Relaxed structures from a DFT study of Fe on Al's site at the perfect basal screw dislocation in AlN (P63mc)

They can include metastable forms and reference structures, such as a clean host or a free molecule. Learned potentials proposed many of the starting structures, and made any amorphous part.

The defect in the dipole's cell (Al287FeN288, charge -2, net moment 3 μB), relaxed in r2SCAN:
576
Lattice="16.2484 -14.9327 1.5532 16.1962 14.9327 -1.5536 0 0 12.4276" pbc="T T T"
N 22.715 7.186 -0.628
Al 10.129 7.766 -0.611
Al 22.725 5.272 -0.529
Al 20.928 7.77 -0.457
Al 11.927 10.251 -0.474
Al 11.942 5.283 -0.385
N 11.926 7.176 -0.445
N 17.319 7.188 -0.353
Al 15.526 7.774 -0.358
N 15.526 9.667 -0.371
N 20.928 9.674 -0.447
Al 17.319 10.261 -0.358
N 15.533 4.693 -0.269
N 20.912 4.722 -0.337
Al 17.327 5.292 -0.27
N 17.318 12.156 -0.296
Al 15.521 12.751 -0.287
N 11.926 2.187 -0.153
Al 20.889 2.819 -0.161
N 17.309 2.206 -0.08
Al 15.526 2.795 -0.11
N 15.558 -0.292 0.135
Al 17.347 0.307 0.12
Al 29.008 2.795 0.115
N 20.946 -0.291 0.214
Al 11.959 0.284 0.169
N 3.775 2.201 0.173
N 17.358 -2.777 0.301
Al 15.565 -2.19 0.275
Al 22.728 0.363 0.293
N 11.964 -2.801 0.364
Al 20.968 -2.179 0.393
N 10.199 -0.315 0.359
Al 10.176 -2.205 0.51
Al 7.443 2.783 0.512
N 10.165 -5.281 0.634
Al 22.768 -4.657 0.616
N 22.756 -2.764 0.59
N 25.27 2.127 0.621
N 7.442 4.679 0.574
Al 25.436 5.285 0.625
N 26.382 -5.275 0.904
Al 6.531 -4.678 0.944
Al 9.226 5.271 0.946
N 9.215 7.167 0.928
Al 23.634 7.765 0.903
N 6.518 -2.773 0.966
Al 26.389 -2.171 0.99
N 23.637 4.726 1.033
N 26.43 -0.311 1.098
N 20.014 7.197 1.118
Al 12.832 7.771 1.116
N 12.835 9.659 1.091
Al 20.02 10.256 1.123
N 28.179 -2.8 1.163
Al 4.727 -2.201 1.172
N 9.178 2.181 1.239
Al 23.625 2.813 1.165
N 12.846 4.685 1.197
Al 20.023 5.3 1.218
N 14.626 7.179 1.197
Al 18.223 7.777 1.192
N 18.222 9.673 1.189
Al 14.624 10.259 1.181
Al 6.481 0.318 1.302
Al 28.165 0.311 1.34
N 18.225 4.705 1.293
Al 14.637 5.284 1.268
N 14.627 12.151 1.252
Al 18.219 12.745 1.264
N 4.718 -0.301 1.366
N 31.777 -0.287 1.403
Al 1.112 0.308 1.442
N 19.989 2.213 1.445
Al 12.839 2.791 1.387
N 14.625 2.197 1.461
Al 18.217 2.805 1.451
N 14.644 -12.723 1.65
Al 18.24 -12.13 1.683
N 12.874 -0.304 1.738
N 18.25 -0.287 1.698
Al 14.654 0.296 1.671
Al 20.041 0.321 1.72
N 28.143 2.212 1.695
N 18.265 -10.231 1.829
Al 14.658 -9.651 1.836
N 14.665 -2.782 1.844
Al 18.264 -2.184 1.846
Al 4.683 2.806 1.768
N 12.878 -10.235 1.904
Al 20.053 -9.638 1.92
N 14.668 -7.747 1.912
Al 18.263 -7.155 1.927
N 18.267 -5.261 1.924
Al 14.666 -4.679 1.919
N 20.053 -2.777 1.946
Al 12.87 -2.203 1.889
Al 9.222 0.265 1.904
N 6.437 2.172 1.931
Al 26.36 2.854 1.912
N 20.057 -7.745 2.013
Al 12.867 -7.164 1.98
N 12.875 -5.266 2.004
Al 20.064 -4.67 1.997
N 23.698 -0.281 1.976
N 9.236 -2.784 2.108
N 26.383 4.736 2.142
Al 6.509 5.27 2.116
N 9.223 -7.726 2.199
Al 23.672 -7.165 2.228
N 23.677 -5.268 2.194
Al 9.247 -4.695 2.201
Al 23.682 -2.16 2.158
Al 25.471 -4.666 2.438
N 7.445 -5.255 2.478
N 25.46 -2.778 2.507
Al 7.453 -2.198 2.508
N 10.157 4.678 2.549
N 22.715 7.191 2.491
Al 10.13 7.767 2.495
Al 25.441 0.39 2.598
Al 22.727 5.284 2.597
Al 11.926 10.258 2.632
N 3.816 -2.779 2.727
Al 29.078 -2.181 2.739
N 7.5 -0.298 2.712
Al 11.942 5.283 2.721
N 11.925 7.176 2.661
Al 15.528 7.774 2.749
Al 20.927 7.774 2.655
N 15.528 9.668 2.736
N 20.928 9.676 2.662
Al 17.321 10.261 2.75
Al 10.153 2.792 2.78
N 15.537 4.692 2.839
N 20.924 4.717 2.777
Al 17.331 5.29 2.839
N 17.321 7.187 2.755
N 17.32 12.156 2.811
Al 15.524 12.749 2.822
N 29.098 -0.291 2.88
N 22.659 2.2 2.868
N 2.024 -0.289 2.971
Al 3.804 0.31 2.967
Al 30.869 0.308 2.974
N 11.926 2.187 2.954
N 17.318 2.206 3.029
Al 15.532 2.794 2.998
Al 20.914 2.814 2.959
N 17.345 -12.727 3.211
Al 15.549 -12.131 3.209
N 15.561 -0.291 3.242
Al 17.35 0.308 3.227
Al 29.073 2.811 3.24
N 20.942 -0.292 3.322
Al 11.959 0.284 3.276
N 3.777 2.202 3.279
N 15.574 -10.231 3.373
Al 17.359 -9.641 3.389
N 17.359 -2.775 3.407
Al 15.566 -2.189 3.381
Al 22.718 0.34 3.405
N 20.962 -10.229 3.472
Al 11.968 -9.634 3.479
N 11.962 -7.732 3.545
N 17.364 -7.744 3.472
Al 15.566 -7.159 3.463
N 15.571 -5.262 3.472
Al 17.365 -4.671 3.468
N 11.966 -2.795 3.471
Al 20.964 -2.184 3.5
N 10.199 -0.314 3.466
N 25.415 2.242 3.469
Al 20.966 -7.16 3.584
N 20.971 -5.265 3.567
Al 11.964 -4.691 3.563
Al 10.176 -2.203 3.616
Al 7.443 2.784 3.619
Al 10.155 -7.165 3.721
N 10.167 -5.26 3.745
Al 22.766 -4.663 3.723
N 22.751 -2.77 3.699
N 7.442 4.68 3.681
Al 25.448 5.288 3.734
N 22.758 -7.765 3.756
N 26.383 -5.274 4.01
N 9.216 7.167 4.034
Al 23.64 7.765 4.015
Al 6.531 -4.675 4.054
N 6.518 -2.771 4.076
Al 26.385 -2.157 4.092
N 23.667 4.707 4.143
Al 9.226 5.271 4.053
N 26.412 -0.279 4.19
N 20.016 7.194 4.227
Al 12.832 7.772 4.221
N 12.834 9.661 4.195
Al 20.021 10.255 4.231
N 28.176 -2.787 4.266
Al 4.727 -2.2 4.28
N 9.178 2.182 4.346
Al 23.711 2.792 4.288
N 12.846 4.686 4.303
Al 20.03 5.296 4.331
N 14.625 7.18 4.302
Al 18.224 7.775 4.3
N 18.223 9.672 4.297
Al 14.625 10.259 4.287
Al 6.48 0.319 4.409
Al 28.17 0.311 4.44
N 18.231 4.703 4.402
Al 14.637 5.284 4.374
N 14.627 12.151 4.358
Al 18.22 12.744 4.373
N 4.717 -0.3 4.474
N 31.781 -0.288 4.512
Al 12.839 2.791 4.493
Al 1.117 0.307 4.55
N 14.625 2.198 4.565
N 20.01 2.213 4.557
Al 18.231 2.803 4.56
N 14.667 -12.725 4.75
Al 18.244 -12.13 4.787
N 12.875 -0.302 4.845
N 18.251 -0.286 4.805
Al 14.655 0.297 4.777
Al 20.041 0.321 4.832
N 28.189 2.211 4.781
N 18.265 -10.23 4.935
Al 14.673 -9.64 4.942
Al 4.684 2.806 4.875
N 12.889 -10.222 5.004
Al 20.054 -9.638 5.026
N 14.671 -7.741 5.018
Al 18.263 -7.155 5.034
N 18.266 -5.26 5.03
Al 14.668 -4.677 5.025
N 14.666 -2.781 4.951
Al 12.871 -2.199 4.997
Al 18.263 -2.183 4.953
Al 9.222 0.266 5.011
N 6.437 2.174 5.038
Al 26.418 2.836 4.954
N 20.057 -7.745 5.119
Al 12.871 -7.158 5.088
N 12.877 -5.263 5.109
Al 20.063 -4.671 5.103
N 20.051 -2.779 5.052
N 23.707 -0.275 5.073
N 9.236 -2.777 5.217
N 26.407 4.725 5.227
Al 6.509 5.27 5.223
N 9.237 -7.737 5.295
Al 23.672 -7.167 5.334
N 23.678 -5.271 5.3
Al 9.248 -4.682 5.311
Al 23.679 -2.164 5.261
Al 25.47 -4.666 5.542
N 7.451 -5.256 5.586
N 25.46 -2.774 5.608
Al 7.453 -2.193 5.616
N 22.723 7.174 5.595
Al 10.129 7.768 5.602
Al 25.462 0.333 5.749
N 10.156 4.678 5.656
Al 22.745 5.257 5.715
Al 11.927 10.253 5.74
N 3.816 -2.779 5.835
Al 29.078 -2.183 5.848
N 7.5 -0.295 5.82
Al 11.941 5.284 5.827
N 11.925 7.178 5.767
Al 20.934 7.767 5.761
N 15.527 9.667 5.842
N 20.932 9.671 5.768
Al 10.152 2.793 5.887
N 15.535 4.692 5.944
N 20.936 4.711 5.887
Al 17.328 5.29 5.943
N 17.318 7.187 5.86
Al 15.526 7.774 5.855
Al 17.32 10.261 5.856
N 17.318 12.156 5.918
Al 15.522 12.749 5.931
N 29.096 -0.293 5.982
N 22.703 2.197 6.002
N 2.024 -0.29 6.08
Al 3.805 0.311 6.075
Al 30.87 0.306 6.082
N 11.926 2.188 6.06
N 17.315 2.204 6.129
Al 15.531 2.794 6.101
Al 20.946 2.807 6.078
N 17.354 -12.727 6.317
Al 15.565 -12.13 6.318
N 15.56 -0.291 6.349
Al 17.349 0.307 6.334
Al 29.092 2.807 6.349
N 20.942 -0.294 6.427
Al 11.959 0.285 6.383
N 3.779 2.202 6.387
N 25.451 2.208 6.412
N 15.578 -10.231 6.479
Al 17.364 -9.639 6.497
N 17.359 -2.775 6.514
Al 15.566 -2.189 6.489
Al 22.719 0.34 6.511
N 20.962 -10.228 6.58
Al 11.985 -9.629 6.591
N 17.365 -7.743 6.579
Al 15.569 -7.155 6.572
N 15.572 -5.26 6.579
Al 17.366 -4.67 6.576
N 11.966 -2.794 6.578
Al 20.963 -2.186 6.607
N 10.2 -0.311 6.573
N 11.969 -7.73 6.651
Al 20.966 -7.161 6.691
N 20.969 -5.267 6.673
Al 11.965 -4.69 6.671
Al 10.177 -2.199 6.725
Al 7.442 2.784 6.726
Al 10.163 -7.168 6.827
N 10.169 -5.262 6.849
Al 22.764 -4.668 6.829
N 22.748 -2.778 6.798
N 7.442 4.68 6.788
Al 25.454 5.277 6.838
N 22.758 -7.765 6.863
N 26.381 -5.272 7.116
N 9.215 7.168 7.141
Al 23.644 7.762 7.116
Al 6.533 -4.674 7.162
N 6.518 -2.771 7.183
Al 26.387 -2.182 7.204
Al 9.226 5.271 7.16
N 26.415 -0.311 7.299
N 23.686 4.678 7.255
N 20.012 7.193 7.328
Al 12.831 7.771 7.328
N 12.833 9.659 7.303
Al 20.02 10.254 7.336
N 28.179 -2.795 7.373
Al 4.727 -2.199 7.388
N 12.845 4.686 7.41
Al 20.022 5.295 7.43
N 14.625 7.179 7.409
Al 18.222 7.776 7.404
N 18.222 9.672 7.403
Al 14.624 10.258 7.395
Al 6.48 0.32 7.517
N 9.177 2.183 7.453
Al 23.782 2.728 7.493
N 18.224 4.703 7.505
Al 14.636 5.284 7.48
N 14.627 12.148 7.466
Al 18.218 12.744 7.48
N 4.717 -0.3 7.582
N 31.778 -0.289 7.621
Al 28.173 0.296 7.553
Al 12.838 2.792 7.599
Al 1.114 0.308 7.659
N 14.623 2.197 7.67
N 19.992 2.209 7.651
Al 18.22 2.803 7.659
N 14.681 -12.728 7.853
Al 18.246 -12.13 7.897
N 18.25 -0.288 7.912
Al 14.655 0.296 7.884
Al 20.042 0.32 7.939
N 28.202 2.193 7.868
N 18.266 -10.23 8.043
N 12.875 -0.302 7.952
Al 4.682 2.806 7.984
Al 26.439 2.808 7.977
N 12.897 -10.227 8.111
Al 14.678 -9.639 8.052
Al 20.054 -9.637 8.134
N 14.673 -7.741 8.124
Al 18.264 -7.155 8.142
N 18.267 -5.26 8.138
Al 14.669 -4.678 8.133
N 14.666 -2.781 8.058
Al 12.871 -2.2 8.105
Al 18.264 -2.184 8.061
Al 9.222 0.267 8.119
N 6.436 2.174 8.146
N 20.058 -7.745 8.227
Al 12.874 -7.158 8.2
N 12.877 -5.263 8.216
Al 20.064 -4.672 8.211
N 20.052 -2.78 8.16
N 23.681 -0.296 8.165
N 9.236 -2.778 8.323
N 26.412 4.697 8.32
Al 6.508 5.27 8.331
N 9.242 -7.745 8.392
Al 23.671 -7.166 8.443
N 23.675 -5.269 8.409
Al 9.249 -4.684 8.418
Al 23.67 -2.175 8.365
N 7.453 -5.259 8.69
Al 25.468 -4.669 8.653
N 25.455 -2.78 8.718
Al 7.453 -2.194 8.723
N 22.713 7.182 8.687
Al 10.129 7.766 8.71
Al 25.436 0.291 8.837
N 10.156 4.678 8.762
Al 22.73 5.267 8.791
Al 11.925 10.254 8.848
N 3.815 -2.78 8.941
N 7.5 -0.296 8.927
Al 11.941 5.283 8.935
N 11.925 7.176 8.875
Al 20.928 7.769 8.863
N 15.526 9.666 8.949
N 20.929 9.673 8.874
Al 29.077 -2.186 8.959
Al 10.152 2.793 8.994
N 20.916 4.718 8.986
Al 17.325 5.291 9.048
N 17.318 7.187 8.966
Al 15.525 7.773 8.962
Al 17.319 10.261 8.963
N 17.317 12.156 9.024
Al 15.52 12.751 9.037
N 29.093 -0.304 9.09
N 22.608 2.18 9.099
N 15.532 4.692 9.051
N 2.022 -0.29 9.188
Al 3.803 0.31 9.183
Al 30.859 0.311 9.191
N 25.259 2.149 9.206
N 11.926 2.188 9.167
N 17.309 2.205 9.234
Al 15.527 2.795 9.207
Al 20.893 2.815 9.178
N 17.354 -12.727 9.425
Al 15.563 -12.13 9.432
Al 17.348 0.307 9.44
N 15.559 -0.292 9.456
N 20.936 -0.299 9.537
Al 11.959 0.284 9.49
N 3.776 2.202 9.496
Al 29.055 2.797 9.477
N 15.578 -10.23 9.589
Al 17.363 -9.64 9.606
N 17.359 -2.776 9.621
Al 15.566 -2.19 9.596
Al 22.713 0.345 9.619
N 20.961 -10.229 9.688
Al 11.983 -9.639 9.703
N 17.366 -7.744 9.686
Al 15.569 -7.158 9.681
N 15.572 -5.262 9.687
Al 17.365 -4.671 9.684
N 11.966 -2.796 9.685
Al 20.962 -2.184 9.717
N 10.199 -0.313 9.681
N 11.967 -7.736 9.756
Al 20.967 -7.159 9.799
N 20.971 -5.263 9.782
Al 11.965 -4.693 9.779
Al 10.177 -2.203 9.833
Al 7.442 2.784 9.833
Al 10.161 -7.174 9.933
Al 22.766 -4.659 9.942
N 22.752 -2.765 9.917
N 7.442 4.679 9.895
N 22.757 -7.766 9.971
N 10.169 -5.266 9.953
Al 25.455 5.251 9.96
N 26.381 -5.275 10.224
N 9.215 7.166 10.248
Al 23.641 7.753 10.215
Al 6.532 -4.678 10.267
N 6.518 -2.773 10.288
Al 26.384 -2.166 10.317
N 23.646 4.714 10.329
Al 9.226 5.271 10.267
N 26.4 -0.299 10.399
N 20.011 7.198 10.435
Al 12.832 7.77 10.436
N 12.834 9.657 10.41
Al 20.019 10.254 10.443
N 28.175 -2.795 10.483
Al 4.727 -2.201 10.494
Al 23.713 2.787 10.481
N 12.845 4.686 10.517
Al 20.017 5.301 10.534
N 14.626 7.179 10.517
Al 18.22 7.777 10.511
N 18.22 9.673 10.51
Al 14.624 10.258 10.501
Al 6.48 0.318 10.623
N 9.177 2.182 10.56
N 18.218 4.706 10.612
Al 14.636 5.284 10.588
N 14.626 12.148 10.573
Al 18.218 12.744 10.586
N 4.718 -0.301 10.688
N 31.773 -0.287 10.728
Al 28.153 0.32 10.661
Al 12.838 2.791 10.707
Al 1.109 0.308 10.766
N 14.623 2.197 10.779
N 19.967 2.21 10.76
Al 18.205 2.806 10.768
N 14.67 -12.724 10.957
Al 18.241 -12.131 11.007
N 18.246 -0.289 11.02
Al 14.654 0.296 10.991
Al 20.038 0.321 11.045
N 28.198 2.165 10.973
N 12.874 -0.304 11.059
Fe 26.117 2.689 11.085
Al 4.683 2.806 11.091
N 12.884 -10.229 11.226
N 18.265 -10.231 11.152
Al 14.665 -9.647 11.163
Al 20.053 -9.637 11.242
N 14.672 -7.745 11.231
Al 18.263 -7.155 11.25
N 18.267 -5.261 11.245
Al 14.666 -4.681 11.241
N 14.666 -2.783 11.165
Al 12.87 -2.203 11.212
Al 18.263 -2.184 11.169
Al 9.222 0.266 11.226
N 20.058 -7.745 11.335
Al 12.87 -7.168 11.309
N 12.876 -5.268 11.322
Al 20.063 -4.67 11.319
N 20.051 -2.779 11.269
N 23.714 -0.252 11.285
N 6.436 2.173 11.252
N 9.236 -2.785 11.43
Al 6.509 5.27 11.438
N 9.233 -7.748 11.486
Al 23.671 -7.166 11.55
N 23.677 -5.271 11.515
Al 9.249 -4.695 11.526
Al 23.69 -2.14 11.479
N 26.357 4.801 11.497
N 7.449 -5.264 11.796
Al 25.469 -4.667 11.759
N 25.46 -2.781 11.828
Al 7.454 -2.197 11.829
N 10.157 4.678 11.87
N 3.815 -2.78 12.047
N 7.5 -0.298 12.032
Al 25.483 0.44 11.998
Al 29.075 -2.185 12.065
Al 10.153 2.793 12.101
N 29.089 -0.304 12.208
N 22.612 2.203 12.172
N 2.022 -0.29 12.293
Al 3.803 0.31 12.289
Al 30.852 0.313 12.296
N 17.343 -12.727 12.535
Al 15.542 -12.136 12.541
N 15.573 -10.235 12.698
Al 17.358 -9.642 12.712
N 20.962 -10.229 12.794
Al 11.935 -9.662 12.817
N 17.364 -7.745 12.793
Al 15.565 -7.161 12.787
N 15.571 -5.264 12.794
Al 17.364 -4.672 12.79
N 11.97 -7.739 12.864
Al 20.967 -7.158 12.906
N 20.973 -5.263 12.888
Al 11.959 -4.702 12.884
Al 10.154 -7.207 13.039
N 22.758 -7.766 13.078
